First-principles data

compound; system; functional; remark; 0 K thermochemical limit for the reaction [eV]
dissociative electron ionisation of an isolated OsO₂F₂ molecule giving neutral OsOF₂, O⁺ and 2 outgoing electrons; -; B2GP-PLYP-D3(BJ)//ωB97X-D3(BJ); not checked against measurements; 18.54
dissociative ionization of gas-phase SiHFClI by electron impact to give SiHClI⁺ + F + 2e⁻; -; CCSD(T)//ωB97X-D3(BJ); not checked against measurements; 14.05
the gas-phase dissociative ionization e⁻ + Au(N2) → Au⁺ + N2 + 2 e⁻; -; B2GP-PLYP-D3(BJ)//ωB97X-D3(BJ); not checked against measurements; 9.28
gas-phase dissociative electron attachment e⁻ + GeMe(NH2)3 → GeMe(NH2)2⁻ + NH2; -; B2GP-PLYP-D3(BJ)//ωB97X-D3(BJ); not checked against measurements; 2.41
gas-phase dissociative electron attachment e⁻ + SbMe2(NCO) → SbMe2 + NCO⁻; -; r2SCAN-D4//ωB97X-D3(BJ); not checked against measurements; 0.05
gas-phase dissociative ionization e⁻ + HNEtMe → NEtMe + H⁺ + 2 e⁻; parent molecule: ethylmethylamine; CCSD(T)//ωB97X-D3(BJ); -; 17.56
gas-phase ion-pair formation e⁻ + C6H5Br → C6H4Br⁺ (SMILES Brc1[c]cccc1) + H⁻ + e⁻; parent molecule: bromobenzene; CCSD(T)//ωB97X-D3(BJ); not checked against measurements; 12.70
dissociative attachment (e + PbCl → Pb + Cl⁻, gas phase); -; CCSD(T)//ωB97X-D3(BJ); "not checked against measurements; an atom's spin-orbit lowering may be too small"; -0.30
dissociative electron attachment to gas-phase TaCl₄(NH₂) yielding Cl⁻ and TaCl₃(NH₂); -; B2GP-PLYP-D3(BJ)//ωB97X-D3(BJ); not checked against measurements; 0.51
the gas-phase dissociative electron attachment e⁻ + RuBr(CO)2 → Ru(CO)2⁻ + Br; -; CCSD(T)//ωB97X-D3(BJ); not checked against measurements; 1.98
the gas-phase dissociative electron attachment e⁻ + Zr(NH2)3(NMe2) → Zr(NH2)3 + NMe2⁻; -; B2GP-PLYP-D3(BJ)//ωB97X-D3(BJ); not checked against measurements; 3.37
the gas-phase dissociative ionization e⁻ + Sn(tBu) → Sn + tBu⁺ + 2 e⁻; -; B2GP-PLYP-D3(BJ)//ωB97X-D3(BJ); "not checked against measurements; an atom's spin-orbit lowering may be too small"; 8.53